formula  space group  system  functional  result
tetragonal Ti2IrNiCu2Al2  No. 115  -  DFT (LDA)  density of states within about 0.2 eV of the Fermi level 0.648 states/eV per atom
trigonal ordered Si0.5Ge0.5  No. 164  -1.5% biaxial strain in the (0001) plane  DFT (r2SCAN)  volume 20.8 Å³ per atom
orthorhombic Hf2N2Se  No. 71  on the lattice of Hf2N2S  DFT (PBEsol)  calculated smallest direct gap 1.954 eV
orthorhombic Gd2MnFe2  No. 71  -  PET-OMat-S (machine-learned potential)  lowest optical phonon at the zone centre (negative if imaginary) 85.35 cm⁻¹
triclinic InBiTa2O8  No. 2  -  DFT (r2SCAN)  volume 12.7 Å³ per atom
NaIrSe2  R-3m  -  DFT (r2SCAN)  volume 20.5 Å³ per atom
tetragonal ScCuSe2  No. 113  -  MACE-MPA-0 (machine-learned potential)  bulk modulus 63 GPa
ScZrIr2  Cmmm  -  DFT (PBEsol)  bulk modulus 195 GPa